Calculated properties

rev-vdW-DF2 predicts that monoclinic YCI (C2/m) has a formation energy of -0.95 eV/atom. DFT (r2SCAN) predicts that orthorhombic Ca$_2$GaPN$_4$ (Pmn2$_1$) has a formation energy of -0.95 eV/atom. r²SCAN+rVV10 gives rhombohedral Sr$_2$LaN$_2$ (R-3m) a formation energy of -1.06 eV/atom. r²SCAN+rVV10 predicts that monoclinic Ti$_8$ON$_3$ (C2/m) has a formation energy of -1.63 eV/atom. r²SCAN+rVV10 gives monoclinic In$_2$AlAsSe$_3$ (Cm) a formation energy of -0.67 eV/atom. As measured, TlCuTe2 (phase not stated) has a formation enthalpy of -72.6 kJ/mol, or -0.188 eV/atom (298 K, EMF). r²SCAN+rVV10 gives chalcopyrite TlCuTe$_2$ a formation energy of -0.14 eV/atom. DFT (r2SCAN) gives monoclinic Fe$_5$Co$_4$Ge (C2/m) a formation energy of -0.18 eV/atom. DFT (r2SCAN) gives cubic Sc$_{32}$GeSb$_{31}$ (Im-3m) a formation energy of -0.66 eV/atom. DFT-PBEsol gives cubic W$_{24}$Mo$_7$Sn (Fm-3m) a formation energy of 0.04 eV/atom. DFT (r2SCAN) gives tetragonal ScPtCu$_2$ (I4/mmm) a formation energy of -0.62 eV/atom. DFT (r2SCAN) gives hexagonal Fe$_6$Ga$_2$B (P-62m) a formation energy of -0.14 eV/atom. DFT (r2SCAN) predicts that tetragonal AuSb$_2$As (P4mm) has a formation energy of 0.01 eV/atom.